CH3I adsorbed on Si-terminated CoSi2(111)
functional: rev-vdW-DF2
shortest I–Co bond length between adsorbate and surface: 2.67 Å
shortest I–Si bond length between adsorbate and surface: 3.10 Å
adsorbate C–H bond length: 1.09 Å
adsorbate C–I bond length: 2.20 Å